Compound, Symmetry, Case, Functional, Result, measured
rhombohedral potassium niobium oxide, No. 160, [11-20] axis strained uniaxially by +1.5%, DFT-PBEsol, "wavenumber of the lowest-lying optical phonon at the Brillouin zone centre (negative if imaginary) 78.03 cm⁻¹; directionally averaged lattice thermal conductivity κL at room temperature 7.845 W/(m K); κL (⊥ c, 300 K) 7.888 W/(m K); lattice thermal conductivity parallel to c (300 K) 7.757 W/(m K); mean κ_lat of the monoisotopic crystal at room temperature 7.885 W/(m K)", "unstrained KNbO3 (orthorhombic, Amm2): thermal conductivity = 4 W/(m K)"
cubic titanium trialuminide, -, shear strain of +4.5% between the [110] and [001] directions, EAM (force field), wavenumber of the lowest-lying optical phonon at the Brillouin zone centre (negative if imaginary) 222.6 cm⁻¹, -
Zr2NbVN4 (zirconium niobium vanadium nitride), No. 156, -, DFT-PBEsol, wavenumber of the lowest-lying optical phonon at the Brillouin zone centre (negative if imaginary) 101.9 cm⁻¹; 300 K lattice-scattering resistivity in the basal plane 66.45 micro-ohm cm; c-axis electron-phonon resistivity at room temperature 50.47 micro-ohm cm; electron-phonon coupling parameter 0.683; electronic mean free path ℓ at room temperature 3.102 nm, -
CrB-type YGe, Cmcm, "+1.6% biaxial strain in the (001) plane, other dimensions held", HSEsol, wavenumber of the lowest-lying optical phonon at the Brillouin zone centre (negative if imaginary) 108.3 cm⁻¹, -
GeP2, Pa-3, -, DFT (LDA), wavenumber of the lowest-lying optical phonon at the Brillouin zone centre (negative if imaginary) 90.83 cm⁻¹, -
MgAl2O4 spinel, Fd-3m, -0.8% biaxial strain in the (111) plane, DFT-PBEsol, "wavenumber of the lowest-lying optical phonon at the Brillouin zone centre (negative if imaginary) 250.9 cm⁻¹; directionally averaged lattice thermal conductivity κL at room temperature 36.57 W/(m K); κL (⊥ c, 300 K) 36.32 W/(m K); lattice thermal conductivity parallel to c (300 K) 37.06 W/(m K); mean κ_lat of the monoisotopic crystal at room temperature 37.01 W/(m K)", "unstrained MgAl2O4 (Fd-3m): thermal conductivity = 15 W/(m K) (ceramic); unstrained MgAl2O4 (spinel, Fd-3m): thermal conductivity = 14.6 W/(m K) (300 K)"
Sc2Ru4BCSi2, No. 38, -, DFT-PBEsol, wavenumber of the lowest-lying optical phonon at the Brillouin zone centre (negative if imaginary) 55.02 cm⁻¹, -
beta-elemental tin, -, "-3.6% [100] uniaxial strain, lateral dimensions fixed", hybrid DFT (HSE06), wavenumber of the lowest-lying optical phonon at the Brillouin zone centre (negative if imaginary) 50.22 cm⁻¹, -
Mg2Pb3S5, R-3m, -, MACE-MPA-0 (machine-learned potential), wavenumber of the lowest-lying optical phonon at the Brillouin zone centre (negative if imaginary) 33.36 cm⁻¹, -
MoVSe2Te2, No. 156, -, r2SCAN+rVV10, wavenumber of the lowest-lying optical phonon at the Brillouin zone centre (negative if imaginary) 22.94 cm⁻¹, -
SrCaSc4O8 (strontium calcium scandium oxide), No. 216, under biaxial strain of +2.25% in the (110) plane, DFT (r2SCAN), wavenumber of the lowest-lying optical phonon at the Brillouin zone centre (negative if imaginary) 146.9 cm⁻¹, -
La-Pt-Ag compound LaPt4Ag, No. 216, -, PET-MAD-S 1.6 (machine-learned potential), wavenumber of the lowest-lying optical phonon at the Brillouin zone centre (negative if imaginary) 52.81 cm⁻¹, -